r²SCAN predicts that an O atom (bonded to 2 In and 1 Ga; 3.50 Å from the defect) at interstitial H (charge -1; as a hydroxyl; nearest metals Zn at 2.3 Å, Ga at 2.3 Å, Ga at 2.5 Å, Ga at 2.6 Å and Zn at 2.9 Å) in amorphous InGaZnO4 (remark: such values missed their lab check; a learned potential made the glass; it may ionize in a larger cell; metals trap two of the electrons, and in HSE06 such forms are almost never as stable as charge +1) has a ¹⁷O quadrupolar coupling constant C_Q of 4.17 MHz and an EFG asymmetry parameter η of 0.64.